When the (100) surface of Ba3SrO4 [Pm-3m] is calculated with r2SCAN, the surface energy σ is 0.41 J m⁻².

We ran PBEsol+DMFT at 600 K with a fixed double counting, paramagnetic on Nb₄GaC₂ [P6₃/mmc] (double counting: fixed, bands: pbesol, kelvin: 600) and found that its DMFT-calculated electronic gap of the paramagnet is 0.0 eV, its mass renormalisation factor within DMFT is 1.09, its γ per formula unit (DMFT) is 6.0 mJ/(mol K²), its maximum persistent local moment μ_loc (one Cartesian component, paramagnetic DMFT) is 0.08 μB and its largest equal-time local moment along one axis in DMFT is 1.70 μB.

When ordered Sc₀.₂₅Al₀.₇₅N [Cm] is calculated with evGW0 from r2SCAN, the minimum direct band gap (evGW0) is 5.76 eV.

We ran r2SCAN on Al₂IrO₆(110) [P4₂/mnm] and found that its surface energy σ is 1.00 J m⁻².

We ran derived from ABINIT (r2SCAN) and from the RPA on formation and cohesion (on r2SCAN's orbitals) on V₄Zn [I4/mmm] and found that its formation energy difference (RPA − DFT) is 0.085 eV/atom.

We ran r2SCAN on V₇W₂Mo₂(310) [C2/m] and found that its surface energy σ is 3.07 J m⁻².

When Ca₂PN₃ [Cmce] is calculated with r2SCAN, the ΔE_f is -1.33 eV/atom.

When ErNiGeSi2 [Cmmm] is calculated with r2SCAN, the ΔE_f is -0.68 eV/atom.

We ran G0W0@r2SCAN, before the exciton on AgAlSnSe4 [I-4] and found that its one-shot GW bandgap before subtracting the exciton binding energy is 2.34 eV.

We ran r2SCAN on TaRu3 [P-6m2] and found that its bulk modulus K is 284 GPa.

We ran G0W0@r2SCAN, before the exciton on MgB₂O₄ [I4̄] and found that its one-shot GW bandgap before subtracting the exciton binding energy is 10.17 eV.

When C₆H₄BO₂Br [C2/c] is calculated with derived from diffusion Monte Carlo on cohesion (with LDA's fixed nodes) and from the RPA on formation and cohesion (on r2SCAN's orbitals), the RPA underbinding in the cohesive energy is 0.32 eV/atom.

When Nb₃P₂ [P4/m] is calculated with the RPA on the bulk modulus (on r2SCAN's orbitals), the B_RPA is 198 GPa.

We ran r2SCAN on Fe₄CoAl [P3m1] and found that its density ρ is 7.23 g/cm³, its formation energy ΔE_cp relative to the most competing phases is 25 meV atom⁻¹, its energy of cohesion is 4.68 eV/atom and its density of states at the Fermi energy is 0.58 per eV per atom.

When CoGa₄Al(211) [I4/mcm] (spin polarization neglected) is calculated with r2SCAN, the work function is 4.32 eV.

When MnCo₂Ga₃ [P3̄m1] is calculated with r2SCAN, the bulk modulus K is 154 GPa.

When chondrodite (Mg₅Si₂O₈F₂) is calculated with r2SCAN, the G is 78 GPa and the modulus of elasticity in tension is 194 GPa.

When YFe₃Al₉ [C2/m] is calculated with r2SCAN, the bulk modulus K is 111 GPa.

We ran r2SCAN+DMFT at 600 K with a fixed double counting on VFe [Pm3̄m] and found that its proportion of states on the magnetic ions at the poorer edge of the DMFT band gap, defined as 0 if the gap is absent or set by a broad band is 0.00 % and its site-averaged persistent magnetic moment μ_Fe in DMFT is 0.82 μB.

We ran r2SCAN on Mn₂Ir₄GaGe [R3̄m] and found that its G is 95 GPa and its modulus of elasticity in tension is 252 GPa.

We ran the RPA on a reaction (on r2SCAN's orbitals) on AgBiP₂S₆ [P1̄] and found that its RPA-calculated energy change on liberating solid sulfur is 0.48 eV per S atom.

We ran r2SCAN on FeIr₄(120) [I4/m] and found that its surface energy σ is 2.93 J m⁻².

When BaSi2-type SrGe₂ is calculated with HSE06, the calculated energy band gap is 0.77 eV.

When SiAsS [Pnna] is calculated with vdW-DF3-opt2, the density ρ is 3.28 g/cm³ and the formation energy ΔE_cp relative to the most competing phases is -5 meV atom⁻¹.